1. AgAlSiTe3Se (P1, #1): PBEsol B0 34 GPa
2. InSb3STe5 (Pm, #6): rVV10 B0 32 GPa
3. NiPd3Co4 (C222, #21): PET-OMat-S (machine-learned potential) B0 148 GPa
4. ordered TiTa0.5Nb1.5 (P3m1, #156): MACE-MPA-0 (machine-learned potential) B0 143 GPa
5. Cu2MnSiSe2Te2 (Fmm2, #42): PBEsol B0 63 GPa
6. Ta2FeMo2Ni (C2/m, #12): EAM (force field) B0 187 GPa
7. ZrIr2Ni (P4/mmm): HSE06 B0 258 GPa
8. rocksalt calcium oxide (Fm-3m, #225): r²SCAN B0 117 GPa [experiment: bulk modulus 111 GPa (halite, static compression)]
9. BaAs (P-6m2): PBEsol B0 35 GPa
10. α-NaFeO2-type SrHfN2: r²SCAN B0 171 GPa
11. palladium sulfide (P42/mmc, #131): PET-OMAD-S (machine-learned potential) B0 105 GPa
12. Cd6S5Se (C222, #21): PET-OMat-S+D3(BJ) (machine-learned potential) B0 57 GPa
13. BaPt3 (R-3m, #166): MACE-MPA-0 (machine-learned potential) B0 80 GPa
14. ordered Rb1.5K0.5Se (P-4m2, #115): PBEsol B0 16 GPa
15. Mg2YSnN (P4/mmm, #123): PBEsol B0 87 GPa
16. LiTeF6 (Fm-3m, #225): PBEsol B0 29 GPa